First-principles data

Compound	Space group	Theory	Cell volume per atom [A^3/atom]
PbGe11	P3m1	GFN1-xTB (tight binding)	26